Relaxed structures from a DFT study of interstitial O near the interface of SiO2 on the polar faces of Al0.25Ga0.75N

They can include metastable forms and reference structures, such as a clean host or a free molecule. Learned potentials proposed many of the starting structures, and made any amorphous part.

A periodic cell (Al40Ga118H12N150O147Si66, charge -1, net moment 1 μB), relaxed in HSE06:
533
Lattice="11.0371 11.4701 0 -11.9201 11.4701 0 0.8757 -0.6175 24.9292" pbc="T T T"
N 2.328 8.825 0.447
N -2.978 7.181 0.493
N -9.179 8.837 0.457
N -3.449 18.671 0.472
N -6.854 11.06 0.604
N -2.068 4.162 0.697
N 3.31 5.71 0.717
N 0.18 6.45 0.718
N -6.055 7.931 0.7
N 4.625 11.129 0.659
N -2.524 15.64 0.692
N 2.851 17.189 0.735
N -0.284 17.916 0.719
N -0.702 9.566 0.845
N -5.681 16.346 0.753
N 5.8 16.362 0.756
N -1.105 1.138 0.944
N 1.038 3.392 0.867
N -3.689 10.319 0.857
N 7.784 10.338 0.856
N -10.04 11.881 0.883
N 1.449 11.876 0.872
N -1.548 12.608 0.939
N -4.693 13.368 0.883
N 6.791 13.381 0.893
N 0.592 14.861 0.861
N -1.168 21.037 0.857
N -7.784 14.158 0.972
N 3.688 14.172 0.973
Ga 4.171 9.276 1.118
Ga -1.168 7.715 1.237
Ga -7.385 9.297 1.227
Ga -1.642 19.183 1.232
Ga -3.446 5.409 1.256
Ga 1.955 7.037 1.281
N 5.457 7.925 1.338
Ga -4.254 8.509 1.315
Al 1.087 10.05 1.289
Al -10.429 10.062 1.295
Ga -8.176 12.315 1.331
Ga -0.771 16.168 1.35
Ga -3.906 16.898 1.255
Ga 1.475 18.503 1.28
Ga -2.461 2.4 1.423
Ga 2.794 3.977 1.44
Ga -0.314 4.705 1.351
Al 5.029 6.163 1.42
Ga 7.227 8.527 1.367
Al -1.98 10.853 1.438
Ga -5.123 11.551 1.364
Ga 6.357 11.563 1.405
Ga 3.3 12.328 1.369
Ga -2.908 13.871 1.414
Ga 2.343 15.446 1.443
Al 4.579 17.641 1.386
Al 0.594 1.657 1.472
Al 9.482 10.86 1.452
Al 0.157 13.116 1.462
Ga -6.007 14.636 1.521
Ga 5.466 14.64 1.515
N -3.442 5.453 3.246
N -1.202 7.722 3.215
N -7.37 9.226 3.228
N 1.09 9.986 3.209
N -3.886 16.924 3.248
N -1.629 19.186 3.215
N 0.665 21.453 3.21
N 0.629 1.645 3.333
N -0.307 4.696 3.296
N 4.982 6.111 3.336
N 1.98 7.012 3.267
N -4.316 8.483 3.262
N 7.263 8.521 3.328
N 4.051 9.301 3.254
N -2.034 10.795 3.311
N 9.46 10.809 3.324
N -5.143 11.551 3.311
N 6.343 11.568 3.342
N -8.192 12.321 3.3
N 3.277 12.351 3.324
N 0.187 13.114 3.326
N -0.749 16.16 3.293
N 4.567 17.691 3.286
N 1.536 18.486 3.264
N 2.797 3.985 3.373
N -2.943 13.876 3.357
N 8.537 13.883 3.365
N -6.002 14.654 3.43
N 5.469 14.683 3.427
N 2.364 15.478 3.374
Al 5.419 7.989 3.55
Ga -2.083 4.217 3.931
Al 3.261 5.734 3.936
Ga 0.176 6.488 3.876
Ga -2.959 7.223 3.895
Al -6.052 7.989 3.868
Al 2.393 8.771 3.89
Ga -0.694 9.503 3.861
Ga -3.814 10.271 3.917
Ga -6.903 11.019 3.924
Ga 4.566 11.019 3.933
Ga -9.97 11.798 3.882
Ga 1.509 11.795 3.885
Ga -1.593 12.594 3.926
Ga 9.888 12.599 3.938
Ga 0.588 14.907 3.949
Ga -2.533 15.685 3.926
Al -5.601 16.43 3.944
Al 5.882 16.45 3.926
Al 2.823 17.225 3.916
Ga -0.272 17.952 3.877
Ga -3.39 18.694 3.92
Al 1.945 20.23 3.888
Ga -1.139 20.969 3.863
Ga 1.029 3.436 3.952
Ga 7.678 10.285 3.954
Ga -4.704 13.335 3.976
Ga 6.771 13.35 3.983
Ga -7.796 14.127 3.953
Ga 3.68 14.138 3.964
N 5.42 8.024 5.705
N 3.22 5.749 5.834
N -2.955 7.248 5.849
N -6.061 8.028 5.781
N 2.391 8.735 5.824
N -0.706 9.513 5.811
N -9.98 11.81 5.829
N 1.495 11.811 5.832
N -5.58 16.429 5.836
N 5.887 16.449 5.822
N 2.795 17.23 5.819
N 1.966 20.21 5.816
N -1.141 20.982 5.815
N 0.994 3.443 5.885
N -2.036 4.219 5.878
N 0.183 6.453 5.854
N -3.853 10.307 5.875
N 7.633 10.323 5.905
N -6.878 11.007 5.89
N 4.603 11.023 5.904
N -1.599 12.581 5.864
N 9.882 12.586 5.874
N -4.724 13.303 5.911
N 6.754 13.321 5.918
N -7.804 14.117 5.894
N 3.674 14.128 5.902
N 0.556 14.914 5.881
N -2.473 15.681 5.875
N -0.249 17.921 5.854
N -3.382 18.706 5.87
Ga 5.022 6.275 6.446
Al 1.926 6.983 6.425
Ga 7.149 8.498 6.448
Al 4.163 9.238 6.396
Al -7.333 9.254 6.45
Ga 1.058 10.029 6.449
Ga -2.045 10.781 6.444
Al 1.488 18.453 6.423
Ga 0.619 1.624 6.473
Ga 2.782 3.958 6.458
Al -0.293 4.698 6.452
Ga -3.396 5.467 6.517
Ga -1.174 7.745 6.454
Ga -4.301 8.507 6.494
Ga 9.436 10.782 6.454
Al -5.152 11.555 6.484
Al 6.325 11.563 6.488
Ga -8.219 12.311 6.478
Ga 3.26 12.311 6.478
Ga 0.176 13.092 6.468
Ga -2.935 13.867 6.453
Ga 8.544 13.871 6.459
Ga -6.021 14.655 6.491
Ga 5.458 14.663 6.492
Ga 2.339 15.433 6.457
Al -0.735 16.167 6.45
Ga -3.836 16.931 6.521
Ga 4.573 17.721 6.501
Ga -1.614 19.213 6.462
Ga 0.615 21.502 6.452
N -0.295 4.666 8.338
N 1.927 6.96 8.333
N 4.185 9.228 8.338
N -0.734 16.136 8.336
N 1.492 18.432 8.329
N 0.652 1.578 8.418
N 2.811 3.914 8.393
N -1.204 7.77 8.403
N 7.136 8.479 8.442
N -7.297 9.23 8.365
N -10.408 10.093 8.42
N 1.064 10.093 8.416
N -2.04 10.766 8.383
N 9.447 10.768 8.39
N -5.158 11.574 8.381
N 6.322 11.583 8.385
N -8.246 12.351 8.435
N 3.228 12.357 8.437
N 0.206 13.049 8.413
N -2.941 13.853 8.374
N 8.539 13.857 8.379
N -6.053 14.692 8.446
N 5.425 14.702 8.447
N 2.369 15.392 8.393
N -1.636 19.241 8.409
N -3.442 5.445 8.47
N 5.067 6.245 8.475
N -4.344 8.481 8.461
N -3.879 16.909 8.474
N 4.622 17.717 8.497
Ga 0.115 6.462 8.93
Ga 2.393 8.766 8.887
Al -7.802 14.144 8.935
Al 3.676 14.147 8.934
Ga -0.323 17.931 8.933
Ga 1.944 20.232 8.909
Ga 1.035 3.391 9.031
Ga -2.061 4.166 9.015
Ga 3.29 5.683 9.006
Ga -3.819 10.281 8.996
Ga 7.658 10.275 8.979
Ga -6.915 11.039 9.02
Ga 4.563 11.031 8.998
Al -9.963 11.839 9.039
Al 1.51 11.837 9.031
Ga -1.611 12.571 8.964
Ga 9.871 12.573 8.968
Ga -4.71 13.378 9.016
Ga 6.768 13.381 9.018
Ga 0.592 14.86 9.03
Ga -2.502 15.634 9.013
Ga 2.839 17.154 9.027
Ga -2.964 7.24 9.101
Al -6.053 8.007 9.148
Al 5.427 8.004 9.12
Ga -0.7 9.535 9.065
Al -5.601 16.424 9.12
Al 5.881 16.422 9.135
Ga -3.409 18.712 9.086
Ga -1.14 21.006 9.068
N 2.364 8.691 10.829
N -7.834 14.192 10.773
N 3.645 14.193 10.774
N 1.919 20.158 10.847
N -2.044 4.106 10.927
N 0.156 6.487 10.856
N -3.784 10.289 10.915
N 7.695 10.289 10.901
N -1.622 12.584 10.868
N 9.86 12.587 10.872
N -2.483 15.571 10.924
N -0.284 17.954 10.857
N 0.992 3.309 10.978
N 3.209 5.721 10.996
N -2.944 7.241 11.042
N -6.947 11.019 11.011
N 4.53 11.017 10.998
N -9.93 11.855 10.993
N 1.541 11.852 10.983
N -4.665 13.381 10.967
N 6.815 13.384 10.966
N 0.552 14.775 10.977
N 2.764 17.192 11.013
N -3.384 18.71 11.031
Al 1.882 6.954 11.127
N -6.134 8.077 11.141
N 5.345 8.077 11.126
N -0.652 9.575 11.066
N -5.605 16.4 11.089
N 5.873 16.401 11.097
N -1.093 21.047 11.069
Al 1.436 18.421 11.159
Ga 3.349 12.456 11.447
Al 0.549 1.541 11.547
Ga -0.279 4.674 11.515
Ga -10.307 10.047 11.547
Ga 1.177 10.041 11.543
Ga -2.044 10.828 11.523
Ga 9.431 10.83 11.517
Ga -5.126 11.581 11.513
Ga 6.352 11.579 11.497
Ga -8.12 12.465 11.48
Al 0.105 13.006 11.544
Al -2.898 13.837 11.542
Al 8.581 13.838 11.542
Ga -0.721 16.14 11.514
Ga 2.751 3.896 11.635
Al 3.945 9.328 11.634
Ga 5.38 14.548 11.575
Ga -6.099 14.551 11.564
Ga 2.307 15.358 11.644
Ga -3.758 16.876 11.648
Ga -3.317 5.406 11.658
Ga -1.144 7.735 11.729
Ga -4.259 8.54 11.679
Ga 7.218 8.539 11.661
Al -7.536 9.331 11.654
Ga -1.591 19.205 11.725
Ga 4.973 6.218 11.78
Ga 4.532 17.685 11.796
O -6.843 13.461 13.027
O 4.651 13.487 13.036
O -8.778 9.71 13.113
O 2.686 9.713 13.096
O 0.238 0.956 13.165
H 2.804 3.792 13.16
H -0.943 7.851 13.249
O -0.209 12.415 13.16
O -2.606 13.602 13.233
O 8.873 13.607 13.234
H 2.36 15.251 13.168
H -1.378 19.315 13.244
O -0.105 5.146 13.252
O -4.986 11.398 13.283
O 6.495 11.393 13.267
O -0.535 16.611 13.251
O -2.791 5.259 13.378
O -3.955 8.92 13.447
O 7.537 8.916 13.428
O -3.221 16.724 13.365
O 4.967 6.059 13.612
O 4.536 17.529 13.626
O -2.399 11.042 13.723
O 9.085 11.044 13.71
Si -1.623 12.55 13.938
Si 9.857 12.554 13.936
Si -3.981 10.412 14.029
Si 7.505 10.408 14.01
Si -1.402 5.238 14.183
Si -1.836 16.705 14.178
Si -6.714 13.742 14.635
Si 4.773 13.753 14.643
O 3.272 7.698 14.663
Si -8.471 9.268 14.694
Si 3.004 9.277 14.677
O 2.834 19.159 14.674
O -5.539 14.88 14.773
O 5.938 14.899 14.796
O -7.094 10.044 14.942
O 4.382 10.059 14.908
Si 4.139 6.355 14.958
Si 3.703 17.818 14.971
O -8.187 14.181 15.142
O -1.317 4.003 15.218
O 3.002 5.222 15.236
O -1.391 6.548 15.174
O 3.298 14.175 15.161
O -1.75 15.471 15.214
O 2.565 16.684 15.236
O -1.829 18.016 15.166
O -0.85 1.459 15.472
O 6.93 10.471 15.532
O 5.19 12.49 15.546
O -1.286 12.926 15.472
O -4.556 10.48 15.553
O -6.31 12.486 15.555
O 1.157 3.229 15.669
O 0.72 14.694 15.686
Si 2.689 3.742 15.812
O -9.605 9.537 15.819
O 1.877 9.554 15.807
Si 5.389 10.92 15.83
Si 2.252 15.21 15.823
O -3.727 5.586 15.909
Si -6.099 10.921 15.86
O -4.165 17.046 15.884
Si -0.407 2.948 15.995
Si -0.848 14.415 15.998
Si -4.797 15.536 16.064
Si 6.685 15.542 16.087
O -6.427 6.553 16.341
O 5.052 6.564 16.321
Si -2.531 6.662 16.294
Si -2.974 18.126 16.282
O -2.839 8.258 16.532
O 8.637 8.251 16.521
O -0.561 9.652 16.65
O -3.779 14.475 16.732
O 7.706 14.479 16.744
O -1.006 21.115 16.653
O -5.991 15.727 17.144
Si 0.968 9.389 17.155
O 5.5 15.727 17.18
Si 0.52 20.852 17.166
O 4.929 10.568 17.329
O 2.961 3.778 17.383
Si -2.006 9.387 17.357
Si 9.464 9.381 17.351
O -6.564 10.581 17.361
O 2.525 15.266 17.393
O -0.843 3.049 17.564
O -2.872 10.733 17.637
O 8.599 10.729 17.628
O -1.296 14.512 17.564
Si 5.589 5.754 17.655
O -2.012 6.173 17.747
Si 5.15 17.223 17.68
O -2.454 17.634 17.734
O 1.075 7.93 17.901
O 0.624 19.4 17.929
Si -2.394 2.961 18.074
Si -2.85 14.429 18.067
O -10.045 10.529 18.231
O 1.437 10.527 18.231
O -4.558 6.27 18.506
O 6.923 6.266 18.467
Si 3.125 4.602 18.738
O 4.381 5.626 18.708
O 3.943 17.102 18.736
Si 2.684 16.078 18.756
O -2.052 20.377 18.848
Si -3.044 5.771 18.928
O -1.596 8.913 18.853
Si -6.539 11.01 18.917
Si 4.943 11.022 18.876
O -3.047 13.053 18.866
O 8.456 13.051 18.867
Si -3.493 17.241 18.913
O 1.823 5.534 18.968
Si -3.444 11.503 18.967
Si 8.033 11.506 18.957
O 1.381 17.007 18.992
O -2.881 4.159 19.067
O -7.421 12.359 19.12
O 4.046 12.366 19.056
O -3.335 15.628 19.056
O -5.013 11.384 19.2
O 6.46 11.421 19.176
Si 1.383 7.061 19.264
Si 0.927 18.529 19.293
O 3.391 3.424 19.799
O -7.036 9.726 19.795
O 4.45 9.745 19.761
Si -10.236 11.09 19.753
Si 1.257 11.083 19.758
O 2.951 14.89 19.807
O 2.107 1.166 19.955
O 2.618 7.806 19.986
O 1.684 12.627 19.966
O 2.157 19.276 20.023
Si -8.334 13.318 20.076
Si 3.165 13.311 20.053
Si -1.512 9.842 20.187
Si 9.952 9.838 20.18
O -0.274 10.866 20.179
O 11.188 10.867 20.166
O -2.565 6.492 20.284
O 0.102 6.895 20.265
O -2.801 10.791 20.272
O 8.659 10.783 20.263
O -3.017 17.96 20.27
O -0.354 18.349 20.291
Si -8.216 9.101 20.723
Si 3.286 9.097 20.689
O 2.15 10.237 20.801
O -9.343 10.255 20.804
Si -1.287 7.126 21.055
Si -1.754 18.593 21.066
O -1.426 8.718 21.321
O -1.873 20.189 21.316
O 6.123 7.332 21.355
O 3.962 13.327 21.45
O -7.588 13.355 21.502
O -6.131 11.222 22.111
O 3.712 8.634 22.194
O -7.844 8.658 22.245
O 5.335 11.163 22.153
O -1.383 6.47 22.562
Si -6.686 12.633 22.607
Si 4.82 12.613 22.594
O -1.894 17.956 22.575
Si 5.998 7.237 22.995
O 5.38 4.245 23.198
O 1.634 7.287 23.226
O -5.337 8.639 23.183
O -0.008 4.31 23.297
O 4.913 15.654 23.254
O -0.46 15.785 23.284
O 1.122 18.782 23.26
O -1.255 1.931 23.39
O -2.696 4.103 23.402
O 2.754 4.614 23.392
O -4.074 6.262 23.407
O 7.314 6.304 23.386
O -5.509 13.425 23.389
O -1.695 13.409 23.39
O 6.017 13.402 23.352
O -3.154 15.579 23.391
O 2.32 16.176 23.361
O 1.545 0.866 23.521
O 4.564 6.605 23.474
O 8.643 8.371 23.521
Ga -5.458 10.378 23.546
O 1.113 12.301 23.51
O -2.745 8.335 23.576
Si 2.792 8.337 23.553
O 10.321 10.349 23.642
O -1.142 10.355 23.641
Ga 6.005 10.408 23.64
O -3.714 10.906 23.591
O 7.748 10.912 23.568
O 4.246 18.076 23.555
Si 2.262 19.85 23.566
Ga 1.229 5.562 23.698
Si -2.519 6.75 23.685
O 2.125 9.844 23.653
O -9.463 9.863 23.688
O -7.799 12.127 23.746
O 3.678 12.18 23.731
Ga 6.581 15.174 23.737
Ga 0.756 17.044 23.699
Si -3.048 18.262 23.684
Si -1.26 3.472 23.811
O 5.952 8.614 23.776
Si -1.719 14.954 23.805
Ga -4.91 15.195 23.752
Ga -0.201 0.589 23.898
Si 4.202 5.058 23.855
Si -5.323 7.236 23.855
Ga -0.634 12.069 23.892
Si 3.77 16.545 23.866
Si -2.61 9.857 24.02
Si 8.844 9.868 24.023
Si 2.307 11.399 24.042
Si -9.204 11.413 24.057
H 1.947 2.767 24.773
H 0.123 9.043 24.755
H -3.857 12.724 24.79
H 7.625 12.718 24.8
H 1.504 14.227 24.768
H -0.351 20.524 24.769
H -6.807 13.574 24.89
H 4.636 13.569 24.889
